Simulation summary

rev-vdW-DF2 gives N(CH₃)₂* on Mo(110) (1.12 nm² cell) (remark: the surface itself rearranges; a forced packing, past saturation) a ΔEf per adsorbate at θ = 7.1 nm⁻² (ref. CH₄(g), NH₃(g), H₂(g)) of 2.03 eV.
r2SCAN+rVV10//rev-vdW-DF2 predicts that CH₃O adlayer on Si-terminated C54-TiSi₂(111) (1.36 nm² cell) (remark: not checked against measurements; the surface itself rearranges; may be far too high, as forms that rebuild the surface were set aside) has a ΔEf per adsorbate at θ = 11.7 nm⁻² (ref. CH₄(g), H₂O(g), H₂(g)) of 0.40 eV.
rev-vdW-DF2 gives the SiH adlayer on the Si-terminated TiSi(210) surface (b < c < a) (0.97 nm² cell) (remark: not checked against measurements) an integral formation energy per adsorbate at 14.4 nm⁻², SiH₄(g)/H₂(g) references of -0.24 eV and an integral formation energy per adsorbate at 15.4 nm⁻², SiH₄(g)/H₂(g) references of -0.13 eV.
RPBE//rev-vdW-DF2 predicts that SiF/RuSi(110), CsCl-type, Ru/Si-terminated surface (0.97 nm² cell) (remark: not checked against measurements; the surface itself rearranges; at best metastable in rev-vdW-DF2; a forced packing, past saturation) has a ΔEf per adsorbate at θ = 15.4 nm⁻² (ref. HF(g), SiH₄(g), H₂(g)) of -0.32 eV.
r2SCAN+rVV10//rev-vdW-DF2 predicts that CHC* on Cu(111) (0.9 nm² cell) (remark: at best metastable in rev-vdW-DF2) has an integral formation energy per adsorbate at 10.0 nm⁻², CH₄(g)/H₂(g) references of 4.59 eV.
optB88-vdW//rev-vdW-DF2 gives the SiH adlayer on the Si-terminated NiSi₂(111) surface (1.15 nm² cell) (remark: not checked against measurements; the surface itself rearranges) an integral formation energy per adsorbate at 7.8 nm⁻², SiH₄(g)/H₂(g) references of -0.31 eV.
RPBE//rev-vdW-DF2 gives an adlayer of MoCp on Si-terminated Mo3Si(110) (2.03 nm² cell) (remark: not checked against measurements; lies above a mixture of thinner and denser layers in rev-vdW-DF2) an average formation energy per adsorbate at a coverage of 2.5 nm⁻², relative to bulk Mo and gas-phase CH₄ and H₂ of 5.90 eV.
rev-vdW-DF2 predicts that an adlayer of NH on Al-terminated θ-CuAl2(001) (1.46 nm² cell) (remark: not checked against measurements) has an integral formation energy per adsorbate at 0.7 nm⁻², NH₃(g)/H₂(g) references of -1.33 eV, an integral formation energy per adsorbate at 2.7 nm⁻², NH₃(g)/H₂(g) references of -1.49 eV and an integral formation energy per adsorbate at 5.5 nm⁻², NH₃(g)/H₂(g) references of -1.51 eV.
optB88-vdW//rev-vdW-DF2 predicts that an adlayer of atomic N on Si-terminated Mo5Si3(110) (1.01 nm² cell) (remark: not checked against measurements) has a ΔEf per adsorbate at 1.0 nm^-2 vs. N₂(g), mean of -0.98 eV.
optB88-vdW//rev-vdW-DF2 predicts that an adlayer of EtCp on Ni/Si-terminated NiSi(010) (axes b < a < c) (1.73 nm² cell) (remark: not checked against measurements) has an integral formation energy per adsorbate at 0.6 nm⁻², CH₄(g)/H₂(g) references of 5.21 eV, an integral formation energy per adsorbate at 1.2 nm⁻², CH₄(g)/H₂(g) references of 5.33 eV, an integral formation energy per adsorbate at 1.7 nm⁻², CH₄(g)/H₂(g) references of 5.40 eV, an integral formation energy per adsorbate at 2.3 nm⁻², CH₄(g)/H₂(g) references of 5.55 eV, an integral formation energy per adsorbate at 2.9 nm⁻², CH₄(g)/H₂(g) references of 5.76 eV and an integral formation energy per adsorbate at 3.5 nm⁻², CH₄(g)/H₂(g) references of 5.91 eV.
rev-vdW-DF2 gives P/NiAl(110) adlayer system with atomic P on the mixed Al/Ni termination (0.94 nm² cell) (remark: not checked against measurements) an integral formation energy per adsorbate at 1.1 nm⁻², PH₃(g)/H₂(g) references of -1.07 eV, an integral formation energy per adsorbate at 4.3 nm⁻², PH₃(g)/H₂(g) references of -1.03 eV, an integral formation energy per adsorbate at 6.4 nm⁻², PH₃(g)/H₂(g) references of -0.91 eV, an integral formation energy per adsorbate at 8.5 nm⁻², PH₃(g)/H₂(g) references of -0.82 eV, an integral formation energy per adsorbate at 10.7 nm⁻², PH₃(g)/H₂(g) references of -0.72 eV and an integral formation energy per adsorbate at 12.8 nm⁻², PH₃(g)/H₂(g) references of -0.63 eV.
RPBE//rev-vdW-DF2 gives SiF* on Ir(211) (1.09 nm² cell) (remark: at best metastable in rev-vdW-DF2) a ΔEf per adsorbate at θ = 11.9 nm⁻² (ref. HF(g), SiH₄(g), H₂(g)) of -2.17 eV.